cubic Ti6AgAu [#200] was studied in PBEsol+DMFT, where its maximum PM-phase persistent d-shell moment equals 0.229 μB, its maximum instantaneous local moment of a d shell equals 1.677 μB and its quasiparticle mass enhancement equals 1.253.
Within PBEsol+DMFT, MnPtCu2 [I4/mmm] (+4.5% uniaxial strain along [110], other dimensions held) is found to have a maximum PM-phase persistent d-shell moment of 3.863 μB and a maximum instantaneous local moment of a d shell of 3.964 μB.
tetragonal LaRu2GeP [#107] was studied in PBEsol+DMFT, where its maximum PM-phase persistent d-shell moment equals 0.052 μB, its maximum instantaneous local moment of a d shell equals 1.455 μB and its quasiparticle mass enhancement equals 1.072.
Within PBEsol+DMFT, orthorhombic barium cuprate [#63] is found to have a maximum PM-phase persistent d-shell moment of 0.783 μB and a maximum instantaneous local moment of a d shell of 0.919 μB.
tetragonal HfV2In4 [#139] was studied in PBEsol+DMFT, where its maximum PM-phase persistent d-shell moment equals 0.634 μB, its maximum instantaneous local moment of a d shell equals 2.125 μB and its quasiparticle mass enhancement equals 1.538.
Within PBEsol+DMFT, rhombohedral LaNi2Sn [#166] is found to have a maximum PM-phase persistent d-shell moment of 0.088 μB, a maximum instantaneous local moment of a d shell of 0.972 μB and a quasiparticle mass enhancement of 1.282.
cubic Sr8RuIr3 [#221] was studied in PBEsol+DMFT, where its maximum PM-phase persistent d-shell moment equals 0.208 μB, its maximum instantaneous local moment of a d shell equals 1.226 μB and its quasiparticle mass enhancement equals 1.077.
Within PBEsol+DMFT, LiFe2Si [Fm-3m] is found to have a maximum PM-phase persistent d-shell moment of 0.945 μB, a maximum instantaneous local moment of a d shell of 1.883 μB and a quasiparticle mass enhancement of 2.181.